hexagonal Pd2Si (space group P-62m), B bound to the Si vacancy, lowest in energy of the symmetry-distinct Si sites, B–Pd coordination number 9
functional: PBEsol on rescaled r2SCAN geometries
remark: not checked against measurements; includes the vacancy's move to another kind of site
vacancy trapping energy of interstitial boron neglecting zero-point energy (positive when trapping is favorable): 2.16 eV
trapping energy of interstitial boron at the vacancy (positive if trapping is favourable, including r2SCAN zero-point energy): 2.19 eV